Calculated properties

SiPN$_{3}$ [P2$_{1}$] / r2SCAN / V/N: 11.2 Å³ per atom